With r2SCAN+rVV10, we obtain for the reaction Si-F + HBr → Si-Br + HF of one molecule with one Si-F bond in Si36F8O68 model of FSG (SiOF) containing 7 atom % F (at one 1.57 Å bond picked as typical, with the attacked Si bonded to 1 F and 3 O, and the leaving F to 1 Si, in the product) (remark: the glass is a bond-switching model) a distance from the attacked Si to the molecule's Br of 2.17 Å.